crystal & space group & case & functional & remark & result \\
\hline
reaction Ru(C2H5)Cp(CO)2* → Ru(C2H5)Cp(CO)* + CO* on Ru(0001) precovered with 5.0 C2H5 per nm² & - & 1.59 nm² of surface per periodic cell & harmonic transition-state theory on RPBE//rev-vdW-DF2 & the layer rearranges into a higher form than its reference, and a lower one may exist; the search may have missed a lower arrangement of the layer; may be too fast, as any rise to the separated fragments isn't counted; the reactant is unbound in this method, so this means little & log10 of the forward rate constant in s⁻¹ (200 °C) 7.7; log10 of the forward rate constant in s⁻¹ (300 °C) 8.7; log10 of the forward rate constant in s⁻¹ (400 °C) 9.4 \\
monoclinic HfO2 & P21/c & Zr on Hf's site next to interstitial H, net spin 0 μB at charge +1 and 1 μB at charge 0 & DD-r²SCAN + one-dimensional multiphonon theory with HSE06 coupling & one charge is never the lowest (negative U); from an extrapolated curve; near or past the s-wave limit, so it only shows fast capture; such values missed their lab check badly, and real capture can be far faster & direct multiphonon capture cross-section at 300 K (electron capture at charge +1) 9.9e-13 cm² \\